First-principles data

LDA gives Cu2Pd3O8 [Imm2] (remark: doubtful: it includes the strain energy of another functional's geometry) an energy of mixing from Cu5O8 and Pd5O8 in the F-43m structure of -59.31 meV/atom.
LDA predicts that CuPd4O8 [R3m] (remark: doubtful: it includes the strain energy of another functional's geometry) has an energy of mixing from Cu5O8 and Pd5O8 in the F-43m structure of -3.578 meV/atom.